Simulation summary

bare, distorted (100) surface of cubic TaN, surface Ta atom (bonded to H and 5 N; 0.6 Å below the adsorbate-free surface's top heavy atom; one of 2 alike) beside intact adsorbed SiH4, areal coverage of 0.65 per square nanometer by RPBE ΔSCF on r2SCAN+rVV10 geometries (remark: its lab check passed, but had no case like this; the thin slab distorts; the surface is metastable, as it has a lower form; the slab is probably too thin, so it may be 0.4 eV off; at best metastable, as a reacted form is lower) => Ta 4f7/2 relative binding energy (substrate line set to zero) -0.26 eV